Simulation summary

[r2SCAN+rVV10] HCl/graphene (one molecule, free-standing sheet, one C6 ring missing, 6 rim C replaced by O), at the physisorption minimum: Cl-H bond length in the molecule = 1.280 Å, maximum displacement of the membrane atoms = 0.02 angstrom, total magnetic moment μ_tot (spin contribution) = 0.00 Bohr magnetons